Computed values

elementary step CH2C(C)C(C)CH2O* → CH2C(C)C(C)CH2* + O* on O-covered Ru(0001) with 11.8 preadsorbed O atoms per nm², lateral cell area: 1.02 nm² by harmonic transition-state theory on rev-vdW-DF2 (remark: this method missed its lab check on clean surfaces' barriers) → log10 k_f(200 °C) in s⁻¹ 6.2, log10 k_f(300 °C) in s⁻¹ 7.5, log10 k_f(400 °C) in s⁻¹ 8.4, base-10 logarithm of the per-site reverse rate constant in s⁻¹ at 300 °C and unit coverages -1.7
dissociation step *CH2C → *CH2 + *C on the (111) facet of Mo by harmonic transition-state theory on r2SCAN+rVV10//rev-vdW-DF2 (remark: the same calculation in rev-vdW-DF2 missed its lab check on barriers) → log10 k_f(200 °C) in s⁻¹ 4.5, log10 k_f(300 °C) in s⁻¹ 6.0, log10 k_f(400 °C) in s⁻¹ 7.1, base-10 logarithm of the per-site reverse rate constant in s⁻¹ at 300 °C and unit coverages 7.0